Simulation summary

compound	space group	system	method	remark	result
SrMgOS	R3m	under an applied pressure of 4 GPa	PBE	-	conduction-band effective mass 0.32 m₀
W3VSe8	P3m1	-	PBE	doubtful: it includes the strain energy of another functional's geometry	formation enthalpy -0.57 eV/atom
Ba2ZrSnO6	P4/mmm	+3% uniaxial strain along [001]	PBEsol	-	atomic volume 14.6 A^3/atom
LiFe2ZnAs2	P4mm	uniaxial ε_[001] = +2%, ε⊥ = 0	SCAN	-	computed VBM–CBM gap 0.00 eV
rock-salt ZrN	-	uniaxial strain ∥ [001]: +1.5%	LDA	-	density of states within about 0.2 eV of the Fermi energy 0.332 states/eV per atom; mean carrier speed at the Fermi energy 10.15 10⁵ m/s
PbCdTe2	P4/mmm	-	PET-MAD-S 1.6 (machine-learned potential)	-	atomic volume 31.8 A^3/atom
Sr2TiRuO6	I4/m	-	r2SCAN	-	atomic volume 12.0 A^3/atom
TiSiO4	Cmmm	-	PBE	-	conduction-band effective mass 0.85 m₀
Ti2TaNbW4	P2/m	uniaxial strain ∥ [100]: -0.75%	PBEsol	-	lattice constant a 2.749 angstrom; cell length b 8.996 angstrom; c lattice constant 5.266 angstrom; crystallographic density Dx 14.29 g/cc; mean nearest-neighbour (NN) spacing 2.733 angstrom; shortest center-to-vertex distance in the Ti coordination polyhedron 2.746 angstrom
CuSnO2	-	2D slab, strained +0.75% along both in-plane axes	PBEsol	doubtful	density of states within about 0.2 eV of the Fermi energy 0.282 states/eV per atom
Ba2LaSbO6	R-3	-	r2SCAN	doubtful	conduction-band effective mass 0.68 m₀
W2MoSi6	C222	(001) biaxial strain, ε = +1%	PBEsol	-	lattice constant a 4.619 angstrom; cell length b 8.009 angstrom; c lattice constant 6.549 angstrom; crystallographic density Dx 8.665 g/cc; mean nearest-neighbour (NN) spacing 2.550 angstrom; shortest center-to-vertex distance in the W coordination polyhedron 2.566 angstrom